Calculated properties

At the r²SCAN+rVV10 level, ZnAl₂S₄(100) on Bi₁₂GeO₂₀(100) shows a work of separation of 1.14 J/m² and an interface dipole of 1.43 eV.